DFT results

compound	symmetry	case	functional	remark	electron affinity [eV]
ordered In0.875Ga0.125Se	R3m	nanosheet, 2L	HSE06+D3	doubtful	4.33
(010)-oriented SrS3 surface	Aea2	t_film = 16.1 Å	HISS	-	3.21
Fr2Se	-	(110) slab, around 15 angstroms thick, outermost francium swapped out for potassium	TM	-	2.45
orthorhombic TlO4Cl	Pnma	(001) surface, 11.2 Å film	DFT (r2SCAN)	-	2.25